First-principles data

optB88-vdW predicts that rock-salt TiC (Fm-3m) (remark: without LO-TO splitting) has a top zone-centre optical mode of 508 cm-1.
N12 gives rhombohedral TlHF2 (R-3m, No. 166) (remark: without LO-TO splitting) a top zone-centre optical mode of 1233 cm-1.
PET-OMat-S (machine-learned potential) predicts that Na2CuBr4 (Cmmm) (remark: without LO-TO splitting) has a top zone-centre optical mode of 208 cm-1.
MACE-MPA-0 (machine-learned potential) gives Ti6PtIn (Pm-3) (remark: without LO-TO splitting) a top zone-centre optical mode of 276 cm-1.
MACE-MPA-0 (machine-learned potential) predicts that monoclinic RuAg2CuO4 (P2/m, No. 10) (remark: without LO-TO splitting) has a top zone-centre optical mode of 552 cm-1.
PET-OMat-S (machine-learned potential) gives orthorhombic Co5Ga6 (Immm, No. 71) (remark: without LO-TO splitting) a top zone-centre optical mode of 274 cm-1.
PET-OMat-S (machine-learned potential) predicts that rhombohedral MgCd3S2Se2 (R3m, No. 160) (remark: without LO-TO splitting) has a top zone-centre optical mode of 345 cm-1.
EAM (force field) gives tetragonal FePt4Ni4 (I4/mmm, No. 139) (remark: without LO-TO splitting) a top zone-centre optical mode of 253 cm-1.
r2SCAN+rVV10 predicts that cubic TiCoPtAl (F-43m, No. 216) (remark: without LO-TO splitting) has a top zone-centre optical mode of 312 cm-1.
DFT-PBEsol predicts that orthorhombic ZrTiCu (Cmmm, No. 65) (remark: without LO-TO splitting) has a top zone-centre optical mode of 252 cm-1.
PET-OMat-S (machine-learned potential) gives hexagonal Mn4GaAlN2 (P-6m2, No. 187) (remark: without LO-TO splitting) a top zone-centre optical mode of 495 cm-1.
MACE-MPA-0 (machine-learned potential) predicts that Cu3PO4 (P-43m) (remark: without LO-TO splitting) has a top zone-centre optical mode of 905 cm-1.
MACE-MPA-0 (machine-learned potential) predicts that Sn5GePb4 (Cm) (remark: without LO-TO splitting) has a top zone-centre optical mode of 151 cm-1.
DFT-PBEsol gives K2Ca2SbBi (P4mm) (remark: without LO-TO splitting) a top zone-centre optical mode of 198 cm-1.
SevenNet-0 (machine-learned potential) predicts that orthorhombic CuInSbSe4 (Imma, No. 74) (remark: without LO-TO splitting) has a top zone-centre optical mode of 168 cm-1.
DFT-PBEsol gives tetragonal FeAlGe (I4mm, No. 107) (remark: without LO-TO splitting) a top zone-centre optical mode of 398 cm-1.